Computed values

PET-OMat-S (machine-learned potential) run on trigonal titanium molybdenum aluminum carbide (Ti3Mo3Al2C4) (P3m1), +2% biaxial strain in the (10-10) plane finished: elastic strain energy = 11.36 meV/atom, mean in-plane stress σ∥ (positive = tensile) = 6.949 GPa
LDA run on rhombohedral AgCrSeTe (R3m), +3% biaxial strain in the (0001) plane (remark: doubtful: it includes the strain energy of another functional's geometry) finished: elastic strain energy = 20.47 meV/atom
GFN1-xTB (tight binding) run on tetragonal ordered Al0.5Ga0.5P (P-4m2), -2% biaxial strain in the (001) plane finished: elastic strain energy = 5.909 meV/atom, mean in-plane stress σ∥ (positive = tensile) = -2.208 GPa
rev-vdW-DF2 run on tetragonal platinous sulfide (PtS) (P42/mmc), +1.5% biaxial strain in the (100) plane finished: elastic strain energy = 7.424 meV/atom, mean in-plane stress σ∥ (positive = tensile) = 4.129 GPa
PET-OMat-S (machine-learned potential) run on trigonal TaSi5C5Sn (P3), -3% uniaxial strain along [11-20] finished: elastic strain energy = 7.992 meV/atom, axial stress under uniaxial loading (tensile positive) = -6.742 GPa
PBE run on HfTiO4 (P2/c), -0.5% uniaxial strain along [001] finished: elastic strain energy = 0.243 meV/atom, axial stress under uniaxial loading (tensile positive) = -1.188 GPa
PET-OMat-S (machine-learned potential) run on monoclinic ordered Sc0.4In0.2Al0.4N (C2/m), +1% biaxial strain in the (010) plane finished: elastic strain energy = 2.797 meV/atom, mean in-plane stress σ∥ (positive = tensile) = 4.174 GPa
PET-OMat-S (machine-learned potential) run on tetragonal Ta-W-Co compound TaWCo6 (P4/mmm), -1.2% uniaxial strain along [110] finished: elastic strain energy = 1.926 meV/atom, axial stress under uniaxial loading (tensile positive) = -4.431 GPa
PBE run on LaPt5 (P6/mmm), +1.5% biaxial strain in the (0001) plane finished: elastic strain energy = 8.395 meV/atom, mean in-plane stress σ∥ (positive = tensile) = 4.326 GPa
PBE run on tetragonal ordered In0.5Ga0.5N (P-4m2), +3% uniaxial strain along [110] finished: elastic strain energy = 3.868 meV/atom, axial stress under uniaxial loading (tensile positive) = 3.647 GPa
PET-OMAD-S (machine-learned potential) run on orthorhombic ordered CdSe0.5S0.25Te0.25 (Pmm2), -3% uniaxial strain along [100] finished: elastic strain energy = 3.602 meV/atom, axial stress under uniaxial loading (tensile positive) = -1.333 GPa
PET-OMAD-S (machine-learned potential) run on Ni3Sn2Sb2 (C2/m), +1% biaxial strain in the (100) plane finished: elastic strain energy = 1.690 meV/atom, mean in-plane stress σ∥ (positive = tensile) = 1.483 GPa